Computed values

SnGe (F-43m) was studied in r2SCAN, where its DOS within ~0.4 eV of EF equals 0.034 states/eV per atom, its VRH shear modulus G equals 35.98 GPa, its Hill-averaged Young's modulus equals 88.51 GPa, its single-crystal elastic constant C11 equals 88.90 GPa, its single-crystal elastic constant C12 equals 37.49 GPa and its single-crystal elastic constant C44 equals 45.07 GPa.

Within LDA, Ca2TeSe (P4/mmm) is found to have a highest Γ-point phonon frequency of the simulation cell of 224.9 cm^-1 and a mixing enthalpy with respect to Fm-3m CaSe and Fm-3m CaTe of 46.42 meV atom⁻¹.